DFT results

crystal & space group & system & functional & remark & calculated band gap [eV] \\
\hline
orthorhombic Si$_{2}$C$_{3}$ & Imma, orthorhombic & +0.8% biaxial strain in the (010) plane & MS1 & - & 0.00 \\
tetragonal CoIrLaSi$_{2}$ & I$\bar{4}$m2, tetragonal & - & r²SCAN & - & 0.00 \\
tetragonal GaRhIrSc$_{3}$ & I4/mmm, tetragonal & on the lattice of Sc3IrRhSn & GAM & - & 0.00 \\
Ca2MgRhO6 & R-3 & - & HSE & not the ground state & 0.63 \\
rhombohedral Sn$_{2}$TiSe$_{6}$ & R$\bar{3}$, rhombohedral & on the lattice of TiSn2S6 & HSE06+D3(BJ) & doubtful & 0.30 \\
tetragonal ZnRh$_{5}$Ni$_{4}$ & P4/mmm, tetragonal & - & LAK & - & 0.00 \\
rhombohedral NiCoW$_{2}$Si$_{2}$ & R$\bar{3}$m, rhombohedral & - & HSE03 & - & 0.00 \\
monoclinic SnZn$_{2}$As$_{3}$ & Cc, monoclinic & - & LDA & - & 0.00 \\